CuMn₂ (013) (space group Immm)
functional: r²SCAN
specific surface energy: 1.68 J m-2

half-Heusler CuMgSb (331) (space group F4̄3m)
functional: GGA-PBEsol
specific surface energy: 0.95 J m-2

CdCoTb₄ (110) (space group F4̄3m), no spin
functional: r²SCAN
specific surface energy: 1.20 J m-2

Al₂CoMn₅Ta₄ (001) (space group P4̄m2)
functional: r²SCAN
specific surface energy: 2.33 J m-2

FeV (101) (space group I4/mcm)
functional: GGA-PBEsol
specific surface energy: 2.70 J m-2

Zn9Be2Mn2As2Te10 (space group P3m1), (10-10) surface
functional: r2SCAN+rVV10
specific surface energy: 0.73 J m-2

Bi₂SrRaRbFr (001) (space group Pmc2₁)
functional: r²SCAN
specific surface energy: 0.29 J m-2

KLaVWO6 (space group R-3), (10-14) surface
functional: r²SCAN
specific surface energy: 1.18 J m-2

TaMnAl (space group Imma), (301) surface
functional: r²SCAN
specific surface energy: 2.61 J m-2

CsCl-type MnV (110)
functional: r²SCAN
specific surface energy: 2.24 J m-2

Fe5B3 (space group I4/mcm), (110) surface
functional: r²SCAN
specific surface energy: 2.83 J m-2

MoCo₃N₄ (120) (space group Pmn2₁)
functional: r²SCAN
specific surface energy: 1.22 J m-2

BiSn₂Hg₃K₅ (100) (space group Cmc2₁)
functional: r2SCAN+rVV10
specific surface energy: 0.30 J m-2

MoN (101̄0) (space group P3m1)
functional: r²SCAN
specific surface energy: 2.18 J m-2

Be₂SbO₃F (0001) (space group R3)
functional: r2SCAN+rVV10
remark: may be polar
specific surface energy: 0.67 J m-2

WSi₂ (102) (space group Pnma)
functional: r²SCAN
specific surface energy: 2.28 J m-2

Zr3NbMo4N8 (space group Pm), (101) surface
functional: r²SCAN
specific surface energy: 1.97 J m-2

MoHgAg₂S₄ (102) (space group I4̄2m)
functional: r²SCAN
remark: perhaps lowered by a distortion
specific surface energy: 0.11 J m-2

Zr3O (space group P6/mmm), (10-10) surface
functional: GGA-PBEsol
specific surface energy: 1.58 J m-2

Mn₄Ta₃Zr (110) (space group Im3̄m), no spin
functional: r²SCAN
specific surface energy: 3.03 J m-2

half-Heusler CoVSb (331)
functional: r2SCAN+rVV10
specific surface energy: 1.63 J m-2

IrMn₇ (111) (space group Fm3̄m)
functional: r²SCAN
specific surface energy: 1.76 J m-2

H₃O₅LiS (100) (space group Pna2₁)
functional: r²SCAN
specific surface energy: 0.15 J m-2

Ta₆C₅ (131) (space group C2/m)
functional: r²SCAN
specific surface energy: 1.95 J m-2